First-principles data

Calculations on NaFe2Br8 (P-1, triclinic) with r2SCAN+U+rVV10 yield a mean atoms-in-molecules (AIM) charge on Na of 0.88 e, a mean atoms-in-molecules (AIM) charge on Fe of 1.40 e and a mean atoms-in-molecules (AIM) charge on Br of -0.46 e.

With DFT-r2SCAN, we obtain for Sr2Ga3Ge (Fmmm, orthorhombic) a mean atoms-in-molecules (AIM) charge on Sr of 1.38 e, a mean atoms-in-molecules (AIM) charge on Ga of -0.56 e and a mean atoms-in-molecules (AIM) charge on Ge of -1.07 e.

With DFT-r2SCAN, we obtain for Sr3P2O2S6 (P-3m1) a mean atoms-in-molecules (AIM) charge on Sr of 1.62 e, a mean atoms-in-molecules (AIM) charge on P of 2.39 e, a mean atoms-in-molecules (AIM) charge on O of -1.56 e and a mean atoms-in-molecules (AIM) charge on S of -1.09 e.

Calculations on chromium aluminium carbide (Cr2AlC) (R3m, rhombohedral) with DFT-r2SCAN yield a mean atoms-in-molecules (AIM) charge on Cr of 0.58 e, a mean atoms-in-molecules (AIM) charge on Al of 0.37 e and a mean atoms-in-molecules (AIM) charge on C of -1.53 e.

With DFT-r2SCAN, we obtain for BaAg2BiF8 (Pmn21, orthorhombic) a mean atoms-in-molecules (AIM) charge on Ag of 1.05 e, a mean atoms-in-molecules (AIM) charge on Ba of 1.73 e, a mean atoms-in-molecules (AIM) charge on Bi of 2.27 e and a mean atoms-in-molecules (AIM) charge on F of -0.76 e.

Calculations on CsMoO2F3 (Imma) with DFT-r2SCAN yield a mean atoms-in-molecules (AIM) charge on Cs of 0.95 e, a mean atoms-in-molecules (AIM) charge on Mo of 2.91 e, a mean atoms-in-molecules (AIM) charge on O of -0.86 e and a mean atoms-in-molecules (AIM) charge on F of -0.72 e.

With DFT-r2SCAN, we obtain for Na5AgCl6 (C2/m, monoclinic) a mean atoms-in-molecules (AIM) charge on Na of 0.88 e, a mean atoms-in-molecules (AIM) charge on Ag of 0.61 e and a mean atoms-in-molecules (AIM) charge on Cl of -0.84 e.

Calculations on MgAu4In (Cmmm, orthorhombic) with DFT-r2SCAN yield a mean atoms-in-molecules (AIM) charge on Mg of 1.65 e, a mean atoms-in-molecules (AIM) charge on Au of -0.64 e and a mean atoms-in-molecules (AIM) charge on In of 0.90 e.

Calculations on Ag2CoV2S6 (C2/m, monoclinic) with DFT-r2SCAN yield a mean atoms-in-molecules (AIM) charge on Ag of 0.39 e, a mean atoms-in-molecules (AIM) charge on Co of 0.80 e, a mean atoms-in-molecules (AIM) charge on V of 1.56 e and a mean atoms-in-molecules (AIM) charge on S of -0.78 e.

Calculations on Tl3Pu2O7 (Cmmm, orthorhombic) with r2SCAN+rVV10 yield a mean atoms-in-molecules (AIM) charge on Tl of 0.76 e, a mean atoms-in-molecules (AIM) charge on Pu of 2.59 e and a mean atoms-in-molecules (AIM) charge on O of -1.06 e.

With r2SCAN+U+rVV10, we obtain for ordered Cs0.5Na0.5FeBr4 (P-1, triclinic) a mean atoms-in-molecules (AIM) charge on Cs of 0.88 e, a mean atoms-in-molecules (AIM) charge on Na of 0.88 e, a mean atoms-in-molecules (AIM) charge on Fe of 1.43 e and a mean atoms-in-molecules (AIM) charge on Br of -0.58 e.

Calculations on RaY2F8 (C2/m) with DFT-r2SCAN yield a mean atoms-in-molecules (AIM) charge on Ra of 1.79 e, a mean atoms-in-molecules (AIM) charge on Y of 2.41 e and a mean atoms-in-molecules (AIM) charge on F of -0.83 e.

Calculations on CsNpBr4 (Cmcm, orthorhombic) with r2SCAN+U yield a mean atoms-in-molecules (AIM) charge on Cs of 0.88 e, a mean atoms-in-molecules (AIM) charge on Np of 2.00 e and a mean atoms-in-molecules (AIM) charge on Br of -0.72 e.

Calculations on Zr3Ni4Al2 (C2/m, monoclinic) with DFT-r2SCAN yield a mean atoms-in-molecules (AIM) charge on Zr of 1.45 e, a mean atoms-in-molecules (AIM) charge on Ni of -1.78 e and a mean atoms-in-molecules (AIM) charge on Al of 1.38 e.

With DFT-r2SCAN, we obtain for Ba2IrO4 (P4/mmm, tetragonal) a mean atoms-in-molecules (AIM) charge on Ba of 1.60 e, a mean atoms-in-molecules (AIM) charge on Ir of 1.38 e and a mean atoms-in-molecules (AIM) charge on O of -1.15 e.

Calculations on ScHf3Zn4 (Pmmm, orthorhombic) with DFT-r2SCAN yield a mean atoms-in-molecules (AIM) charge on Sc of 1.42 e, a mean atoms-in-molecules (AIM) charge on Hf of 1.06 e and a mean atoms-in-molecules (AIM) charge on Zn of -1.15 e.

Calculations on La2Np2O9 (P-1) with r2SCAN+U yield a mean atoms-in-molecules (AIM) charge on La of 2.24 e, a mean atoms-in-molecules (AIM) charge on Np of 2.83 e and a mean atoms-in-molecules (AIM) charge on O of -1.13 e.

Calculations on Ba2MnAlS5 (Cmc21, orthorhombic) with r2SCAN+rVV10 yield a mean atoms-in-molecules (AIM) charge on Ba of 1.48 e, a mean atoms-in-molecules (AIM) charge on Mn of 1.34 e, a mean atoms-in-molecules (AIM) charge on Al of 2.33 e and a mean atoms-in-molecules (AIM) charge on S of -1.33 e.

Calculations on MoMnCo (Imma, orthorhombic) with DFT-r2SCAN yield a mean atoms-in-molecules (AIM) charge on Mo of 0.40 e, a mean atoms-in-molecules (AIM) charge on Mn of 0.15 e and a mean atoms-in-molecules (AIM) charge on Co of -0.55 e.

With DFT-r2SCAN, we obtain for Fe2BeP (Fm-3m) a mean atoms-in-molecules (AIM) charge on Fe of -0.43 e, a mean atoms-in-molecules (AIM) charge on Be of 1.60 e and a mean atoms-in-molecules (AIM) charge on P of -0.73 e.

Calculations on Rb4K2BiAs (P-6m2, hexagonal) with r2SCAN+rVV10 yield a mean atoms-in-molecules (AIM) charge on Rb of 0.66 e, a mean atoms-in-molecules (AIM) charge on K of 0.69 e, a mean atoms-in-molecules (AIM) charge on Bi of -1.99 e and a mean atoms-in-molecules (AIM) charge on As of -2.04 e.

Calculations on NbV2Pd6 (C2/m, monoclinic) with DFT-r2SCAN yield a mean atoms-in-molecules (AIM) charge on Nb of 1.48 e, a mean atoms-in-molecules (AIM) charge on V of 1.22 e and a mean atoms-in-molecules (AIM) charge on Pd of -0.65 e.

With r2SCAN+rVV10, we obtain for Rb3Ac2USe6 (C2/m, monoclinic) a mean atoms-in-molecules (AIM) charge on Rb of 0.79 e, a mean atoms-in-molecules (AIM) charge on Ac of 2.00 e, a mean atoms-in-molecules (AIM) charge on U of 1.86 e and a mean atoms-in-molecules (AIM) charge on Se of -1.37 e.

Calculations on ordered Mg0.5Zn0.5O (I-42d, tetragonal) with DFT-r2SCAN yield a mean atoms-in-molecules (AIM) charge on Mg of 1.73 e, a mean atoms-in-molecules (AIM) charge on Zn of 1.25 e and a mean atoms-in-molecules (AIM) charge on O of -1.49 e.

Calculations on CeNdH2Br4 (P-6m2, hexagonal) with r2SCAN+rVV10 yield a mean atoms-in-molecules (AIM) charge on Ce of 1.88 e, a mean atoms-in-molecules (AIM) charge on Nd of 1.95 e, a mean atoms-in-molecules (AIM) charge on H of -0.60 e and a mean atoms-in-molecules (AIM) charge on Br of -0.66 e.

Calculations on Rh4Pt4In (I4/mmm, tetragonal) with DFT-r2SCAN yield a mean atoms-in-molecules (AIM) charge on Rh of 0.03 e, a mean atoms-in-molecules (AIM) charge on Pt of -0.28 e and a mean atoms-in-molecules (AIM) charge on In of 1.00 e.

With DFT-r2SCAN, we obtain for Ca8Pd2Al (C2/m) a mean atoms-in-molecules (AIM) charge on Ca of 1.15 e, a mean atoms-in-molecules (AIM) charge on Pd of -3.14 e and a mean atoms-in-molecules (AIM) charge on Al of -2.94 e.

With DFT-r2SCAN, we obtain for ordered Ba0.5Ca0.5MgSn (P-3m1, trigonal) a mean atoms-in-molecules (AIM) charge on Ba of 1.26 e, a mean atoms-in-molecules (AIM) charge on Ca of 1.29 e, a mean atoms-in-molecules (AIM) charge on Mg of 1.37 e and a mean atoms-in-molecules (AIM) charge on Sn of -2.64 e.

With DFT-r2SCAN, we obtain for CsTl2ScF6 (P21/c, monoclinic) a mean atoms-in-molecules (AIM) charge on Cs of 0.91 e, a mean atoms-in-molecules (AIM) charge on Tl of 0.87 e, a mean atoms-in-molecules (AIM) charge on Sc of 2.23 e and a mean atoms-in-molecules (AIM) charge on F of -0.81 e.

With DFT-r2SCAN, we obtain for La2Ag3Sn6 (Cmcm) a mean atoms-in-molecules (AIM) charge on La of 1.48 e, a mean atoms-in-molecules (AIM) charge on Ag of -0.49 e and a mean atoms-in-molecules (AIM) charge on Sn of -0.25 e.

With DFT-r2SCAN, we obtain for Sc4NiCu2Ga (R-3m, rhombohedral) a mean atoms-in-molecules (AIM) charge on Sc of 1.48 e, a mean atoms-in-molecules (AIM) charge on Ni of -1.78 e, a mean atoms-in-molecules (AIM) charge on Cu of -1.33 e and a mean atoms-in-molecules (AIM) charge on Ga of -1.47 e.

Calculations on CaCu2GaF8 (C2/m, monoclinic) with r2SCAN+U yield a mean atoms-in-molecules (AIM) charge on Ca of 1.70 e, a mean atoms-in-molecules (AIM) charge on Cu of 1.16 e, a mean atoms-in-molecules (AIM) charge on Ga of 2.20 e and a mean atoms-in-molecules (AIM) charge on F of -0.78 e.